DFT results

hydroxylated α-Al$_{2}$O$_{3}$(0001) termination with 15.3 μ-OH/nm², Si atom (in a molecule with no bond to the surface; bonded to 3 O and C) of intact adsorbed (3-aminopropyl)triethoxysilane, at a coverage of 0.73/nm²
functional: HSE06 ΔSCF on r2SCAN+rVV10 geometries
remark: not checked against measurements
core-level Si 2p3/2 binding-energy shift (relative to Si bonded to 3 O and C in gaseous APTES): -0.16 eV

AlF$_{2}$I/D0_23-ZrAl$_{3}$(110) (Al-terminated)
functional: optB88-vdW//rev-vdW-DF2
remark: the same calculation in rev-vdW-DF2 missed its lab check
adsorption energy (negative if bound): -2.44 eV
formation energy (against Al(s), HF(g), HI(g) and H2(g)): -6.12 eV

pristine (010) surface of β-Ga$_{2}$O$_{3}$, ordered monolayer of the thiol C12H26S (R-SH → RS* + H*, R = dodecyl, H* on a surface anion)
functional: rev-vdW-DF2
remark: not checked against measurements; the uncoated surface has a lower, rebuilt form; a small difference, which magnifies errors
reaction energy per added molecule (on going from 1.46 to 2.91 per nm², negative if favourable): -2.7 eV

cleavage of hydrogen from surface-bound CH$_{3}$NH, with CH$_{2}$NH and H both staying adsorbed, on NiAl(100) terminated by aluminum
functional: rev-vdW-DF2
remark: this method missed its lab check; the barrier may be too low, as DFT didn't follow the whole path
activation barrier from the adsorbed reactant: 1.17 eV

hydroxylated hexagonal La$_{2}$O$_{3}$(0001) surface with 10.0 OH/nm², band of the bend of OH bonded to three La (mixed with the Hf-O stretch of O bonded to Hf and three La; skeletal bend at La bonded to eight O; the 2nd highest in wavenumber of 3 such; one mode per cell) at the reacting site after the step O-HfCl3* + H2O → O-HfCl2(OH)* + HCl (earlier: HfCl4 binds at O-H and loses Cl as HCl), 1.2 nm² supercell
functional: DFT (PBEsol)
remark: not checked against measurements; one of several forms of this termination; the product may have lower forms; less sure, as it couples to atoms that were held; rough, from few k-points
infrared intensity (per cell, summed over both in-plane directions): 240 km/mol

zinc-blende indium antimonide, interstitial potassium atom (K$_{i}$), chemical potentials referenced to the elemental phases
functional: rev-vdW-DF2 with HSE06 band edges
remark: an unsure finite-size correction; a lower state may be missing; not checked against measurements
formation energy with Fermi level in mid gap: -0.07 eV
most stable charge with Fermi level in mid gap: 1 e

SiH$_{3}$Cl* dissociation to SiH$_{2}$Cl* + H* on the (111) face of Si-terminated CoSi$_{2}$ carrying 3.6 CO per nm², 1.12 nm² surface supercell
functional: harmonic transition-state theory on optB88-vdW//rev-vdW-DF2
remark: the same calculation in rev-vdW-DF2 missed its lab check on clean surfaces' barriers; DFT didn't follow the whole path
log10 of the forward rate constant in s⁻¹ (200 °C): 2.6
log10 of the forward rate constant in s⁻¹ (300 °C): 4.2
log10 of the forward rate constant in s⁻¹ (400 °C): 5.4
log10 of the backward rate constant in s⁻¹ (300 °C, per site at unit coverages): 2.7
log10 of the reaction probability per collision from the gas (300 °C, if the layer doesn't block it): -6.9

slab model of the monoclinic Hf$_{0.5}$Zr$_{0.5}$O$_{2}$ (001) surface (P21/c, free-standing, 6 cation layers), Hf/Zr planar ordering, 2×1 surface supercell, bare, 2 Nd_Hf and 1 V_O per 53 Å² cell, dopants in the outermost cation layer at the face that was at the lower vacuum level before doping
functional: PBEsol on r2SCAN+rVV10 geometries
remark: not checked against measurements; includes a lasting rearrangement of the host
solution energy (taking up hexagonal Nd2O3 and giving off monoclinic HfO2): -0.535 eV per Nd
change on doping in the vacuum-level step (face with the higher vacuum level before doping minus face with the lower vacuum level before doping): 1.38 eV

a-InGaO (In:Ga = 1:1), O atom (bonded to 3 In and 1 Ga; 3.94 Å from the defect) at interstitial H (charge +1; as a hydroxyl; nearest metals Ga at 2.3 Å, Ga at 2.5 Å, In at 2.7 Å, In at 2.8 Å and Ga at 3.3 Å)
functional: HSE06 on r2SCAN geometries
remark: such values missed their lab check; a learned potential made the glass; includes a lasting rearrangement of the glass
quadrupole coupling C_Q of ¹⁷O: 1.38 MHz

aq. HO$_{2}$⁻ oxidation of SiF$_{3}$-SiH$_{2}$SiH$_{3}$ (Si-Si bond, Si cluster model), alternative path (not the lowest found) via multi-step oxidation, 3 extra explicit waters, 1 M etchant
functional: ωB97M-V/SMD//B3LYP-D4
remark: this method missed its lab check; rough, as a constrained structure stands in for a saddle
Gibbs energy barrier at 25 °C (largest rise from the reactants or any minimum reached first): 43.3 kJ/mol

planar-constrained hexagonal h-ZnO doped with Ga on 12.5% of cation sites and charge-balanced by 6.25% cation vacancies, unstressed, disorder represented by a single Zn$_{39}$Ga$_{6}$O$_{48}$ quasirandom cell
functional: r2SCAN+rVV10
mean Bader charge of Zn: 1.31 e
mean Bader charge of Ga: 1.95 e
mean Bader charge of O: -1.31 e

zinc-blende gallium arsenide, selenium-beryllium pair (SeAs–BeGa), charge 0, C3v symmetry, local vibrational mode: the 2nd highest of 2
functional: PBEsol at r2SCAN's lattice
harmonic wavenumber (64-site cell, one k-point): 399 cm-1

the reaction Al(C2H5)2F* → Al(C2H5)2* + F* on Ni2Al3(10-11)
functional: non-spin-polarized r2SCAN+rVV10//rev-vdW-DF2 in VASP
remark: the same calculation in rev-vdW-DF2 missed its lab check; these minima needn't be the lowest
forward barrier from the local minimum just before the transition state: 0.387 eV
reverse barrier from the local minimum just after the transition state: 0.564 eV

reaction Ru(Me-amd)2(CO)2* → Ru(Me-amd)(CO)2* + Me-amd* on Ru(0001) precovered with 4.4 C2H5 per nm², 1.59 nm² cell, Me-amd: N,N'-dimethylacetamidinate
functional: r2SCAN+rVV10//rev-vdW-DF2
remark: the same calculation in rev-vdW-DF2 missed its lab check on clean surfaces' barriers; the layer rearranges into a higher form than its reference, and a lower one may exist; the search may have missed a lower arrangement of the layer; DFT didn't follow the whole path
activation barrier from the adsorbed reactant: 0.45 eV
energy of the transition state relative to the gas-phase reactant: -2.10 eV

divanadium nitride (V$_{2}$N) (P$\bar{3}$1m), interstitial oxygen atom (O$_{i}$), P_O$_{2}$ = 1 bar, solid solution only, compounds not considered
functional: PBEsol on rescaled r2SCAN geometries
remark: not checked against measurements; beyond the dilute limit, so only a formal value
log10 of the solubility in O atoms per host atom (100 °C): 26.7
log10 of the solubility in O atoms per host atom (400 °C): 12.6
log10 of the solubility in O atoms per host atom (800 °C): 6.2

scandium trialuminide (Al$_{3}$Sc) (Pm$\bar{3}$m), Cu3Au-type structure, (110) biaxial tension, in-plane strains equal, out-of-plane direction relaxed
functional: RPBE
mean in-plane true stress (at 12% biaxial strain): 12.3 GPa

silicon dangling bond back-bonded to one oxygen and two germanium atoms near the interface of HfO$_{2}$/SiO$_{2}$ on Si$_{0.75}$Ge$_{0.25}$(001) biaxially strained to match silicon, 0.4 Å into the Si0.75Ge0.25 from interface 4, the lower (001) face of Si0.75Ge0.25 against SiO2, total charge 0, reaction: Si• + HF → Si-F + H
functional: r2SCAN+rVV10
remark: one path at one site in one model; the released atom ends up bonded, not free; an end point may not be fully relaxed; the path dips below its start; not checked against measurements
reaction energy (final less initial state): -1.14 eV

Ag segregated at the Σ3 (112)[1$\bar{1}$0] symmetric tilt grain boundary in fcc Ir, one solute per 0.72 nm² of boundary area
functional: RPBE
remark: the same calculation in r2SCAN missed its lab check
segregation energy from a substitutional site in bulk Ir (negative if bound) (most stable site): -0.44 eV

amorphous InGaZnO4, O atom (bonded to 1 In, 1 Ga and 1 Zn; 2.73 Å from the defect) at an O vacancy holding one H (charge -1; as H on metal; the missing O was bonded to 1 In, 2 Ga and 1 Zn; nearest metals Ga at 1.5 Å, Zn at 1.7 Å, In at 2.4 Å, Ga at 2.5 Å and Ga at 2.9 Å)
functional: DFT (r2SCAN)
remark: not checked against measurements; a learned potential made the glass; it may ionize in a larger cell; metals trap two of the electrons, and in HSE06 such forms are almost never as stable as charge +1; without the cell's charged background, about 0.2 eV higher per unit of positive charge; with the core hole its sign may differ
initial-state O 1s binding-energy shift (relative to its element's mean in the defect-free film): -0.38 eV
initial-state O 1s binding-energy shift (relative to the same atom without the defect): -0.21 eV

rutile GeO$_{2}$ (P42/mnm) doped with W on 4.17% of the Ge sites (1.5×10²¹ cm⁻³), neutral dopants in periodic images, cell of undoped host at r2SCAN, D$_{2h}$, no SOC
functional: LAK on r2SCAN geometries
remark: not checked against measurements; another form is close in energy, and other methods may prefer it
band velocity relative to the undoped band's (corrected for the array's band folding, conduction band, at the level that one electron per dopant would reach): 0.93
spectral weight kept by the unfolded band (conduction band, at the level that one electron per dopant would reach): 93 %
share of the band on W (conduction band, at the level that one electron per dopant would reach): 1.6 %
share of the band on the replaced atom before doping (conduction band, at the level that one electron per dopant would reach): 2.4 %

amorphous In-Ga-Zn oxide (In:Ga:Zn = 1:2:1), O atom (bonded to 1 In and 2 Ga; 3.38 Å from the defect) at an O vacancy with one H 3.3 Å away (charge -1; as H on metal; the missing O was bonded to 2 Ga and 1 Zn; the metals nearest to the vacant site are In at 1.5 Å, Ga at 1.8 Å, Zn at 2.1 Å, In at 3.2 Å and Ga at 3.3 Å)
functional: LAK on r2SCAN geometries
remark: such values missed their lab check; a learned potential made the glass; metals trap two of the electrons, and in HSE06 such forms are almost never as stable as charge +1
quadrupole coupling C_Q of ¹⁷O: 4.93 MHz

NH-terminated TiN(111) (1 ML of NH on the sites of the next N layer), O atom (in H2O, which has no bond to the surface; bonded to 2 H; accepting an H bond from N, donating an H bond to O) of reacted H2O2 (split into O (on Ti) and H2O (with no bond to the surface)), at a coverage of 1.08/nm²
functional: r2SCAN ΔSCF on r2SCAN+rVV10 geometries
remark: its lab check passed, but had no case like this; an idealized termination; other products may be lower; a charge-transfer final state, so the main line may lie higher
core-level O 1s binding energy (from the Fermi level, calibrated to one measured line): 533.19 eV

bare, unpassivated (001) surface of the C54 polymorph of TiSi$_{2}$, surface Si atom (bonded to Si and 4 Ti, and to Ti of the adsorbate; level with the adsorbate-free surface's top heavy atom) beside reacted Ti(NEtMe)4 (split into C9H24N3Ti (on Si and Ti) and C3H8N (on Ti)), at a coverage of 0.64/nm²
functional: r2SCAN ΔSCF on r2SCAN+rVV10 geometries
remark: its lab check passed, but had no case like this; the thin slab distorts; the surface is metastable, as it has a lower form; other products may be lower
core-level Si 2p3/2 binding energy (from the Fermi level, calibrated to one measured line): 98.64 eV
core-level Si 2p3/2 binding-energy shift (relative to the substrate's own line): -0.33 eV
initial-state part of the Si 2p3/2 shift (relative to the substrate's own line): -0.19 eV
final-state (screening) part of the Si 2p3/2 shift (relative to the substrate's own line): -0.14 eV

aqueous cleavage of the Ge-H bond of Ge(GeH3)3-H (a cluster model of germanium) by F⁻ with NH4⁺, with 3 extra waters treated explicitly, 1 mol L⁻¹ preassembled etchant, direct pathway involving no adduct
functional: ωB97M-V/C-PCM//B3LYP-D4
remark: this method missed its lab check; the change with temperature is unreliable; ωB97M-V's barriers for Ge and SiGe are far above those from measured etch rates
log10 of the Eyring rate per bond in s⁻¹ (80 °C, 1 mol/L of preassociated etchant): -12.0

clean Rh(111), surface Rh atom (bonded to 9 Rh, and to 2 C of the adsorbate; level with the adsorbate-free surface's top heavy atom; one of 3 alike) beside the adsorbed product of the step C5H5* → C5H4* + H* (earlier: Cp is adsorbed alone), at a coverage of 1.01/nm²
functional: r2SCAN on r2SCAN+rVV10 geometries
remark: the product may have lower forms
Bader charge of Rh (ground state): 0.09 e
Bader charge of Rh (with the core hole, counting its charge): -0.05 e
range of the initial-state Rh 3d5/2 shifts over the like atoms (highest less lowest): 0.20 eV

an isolated pair of neutral Ta and Pb atoms, lowest electronic state found, head-on collision, by centre-of-mass energy
functional: scalar-relativistic PBE0
remark: not checked against measurements
distance of closest approach (at 300 eV): 1.029 Å
distance of closest approach (at 1000 eV): 0.782 Å
distance of closest approach (at 3000 eV): 0.590 Å

hydroxylated monoclinic ZrO$_{2}$(001) slab with 7.5 bridging OH per square nanometre, etch step *Zr + *OH + HF(g) + H2O(g) → *Zr-F + H2O(g) + H2O(g) (HF turning OH into H2O, with H2O as the proton's relay), 1.07 nm² supercell
functional: rev-vdW-DF2//r2SCAN+rVV10
remark: not checked against measurements; the barrier may be largely the molecule's release from another site
activation barrier (from the adsorbed state): 0.46 eV
transition-state energy (relative to the separated reactants): -1.03 eV
reverse barrier (from the adsorbed products): 0.18 eV

O dangling bond (backed by one Si) with added H near the interface of SiO2 on Si(001) under 1.5% biaxial compression, a-SiO$_{2}$ side of interface 1, d = 5.4 Å
functional: hybrid DFT (HSE06)
remark: one site in one model; a lower structure may be missing; this method missed its lab check
binding energy (positive if bound) relative to a free H atom (charge 0 before and after): 5.46 eV

SiMe3(NMe2) adsorbed on fluorinated wurtzite ZnO(0001), with 5.6 bridging F per nm², coverage 0.92 per nm², intact
functional: HSE06-D3//r2SCAN+rVV10
remark: not checked against measurements; the slab has an unscreened polarization field; a bond of the surface opens
adsorption energy (negative if bound): -1.50 eV

F-saturated Si(111) (one F bonded to each top Si atom) after 10.4 F per nm² has been adsorbed, surface unit cell of 1.15 nm²
functional: r2SCAN+rVV10
remark: a rebuilt layer, which a real surface needn't reach; this method missed its lab check on level shifts
shift of the vacuum level from the unmodified surface (against the potential deep in the slab): -0.33 eV

monolayer GaInSe$_{2}$Te in the α-In$_{2}$Se$_{3}$ structure (bottom to top: Se-Ga-Te-In-Se), the polar form is the one with its fourfold metal below, lowest form kept from a search in a 1×1 cell, on the polar form's lattice, space group P3m1
functional: r2SCAN+rVV10
remark: not checked against measurements; rough, as the gap is nearly or fully closed; only roughly relaxed, and may have returned to the polar or another known form
magnitude of the electrostatic potential step across it: 1.05 V
thickness between its outer atomic planes: 6.81 Å

vitreous Al$_{2}$SiO$_{5}$, reaction Al-O + HBr → Al-Br + H-O of one molecule with one Al-O bond, one site picked for a low TS, d(Al–O) = 2.09 Å, CN(attacked Al) = 5 O, CN(leaving O) = 1 Si + 2 Al, angles to the bond at O = 92°, 132°
functional: rev-vdW-DF2 on r2SCAN+rVV10 geometries
remark: barely checked against measurements; a learned potential made the glass; probably about 0.2 eV too low, to judge by coupled cluster on molecules; the search is unsure in glasses with a metal
transition-state energy (relative to the free gas and the empty glass): 0.23 eV
activation barrier (from the molecule's lowest state beside the bond): 0.77 eV